r2SCAN predicts that In$_2$GeTe (I$\bar{4}$2d, #122) has a lattice thermal conductivity along the most conductive direction at room temperature (BTE, r2SCAN) of 5.72 W/m-K.